Simulation summary

Formula	Space group	Case	Method	Distance from the Pd atom to its nearest neighbour, O (charge -3) [Å]	Displacement of the Pd atom from the lattice site (charge -3) [Å]	Distance from the Pd atom to its nearest neighbour, O (charge -4) [Å]	Displacement of the Pd atom from the lattice site (charge -4) [Å]
monoclinic ZrO₂	P2₁/c	Zr-site Pd	DD-RSH-CAM	2.10	0.73	1.95	1.28